DFT (r2SCAN) gives Zn at the Σ5 (210)[001] symmetric tilt grain boundary in bcc Mo (most stable site, one solute atom per 0.89 nm²) a solute-to-nearest-Mo distance for the Zn solute of 2.52 Å, a net Bader charge of the Zn solute of -0.38 e and a Voronoi cell volume of the Zn solute of 14.9 Å³.